DFT results

non-crystalline InGaZnO₄ formed by cooling at 270 kelvin per picosecond, Zn atom (bonded to 3 O; 3.43 Å from the defect) at interstitial H (charge -1; as H on metal; nearest metals In at 1.7 Å, Zn at 3.0 Å, Ga at 3.2 Å, Zn at 3.4 Å and Zn at 3.5 Å) by HSE06 on r2SCAN geometries (remark: such values missed their lab check; a learned potential made the glass; usually not the lowest form at this charge) => quadrupole coupling C_Q of ⁶⁷Zn 49.2 MHz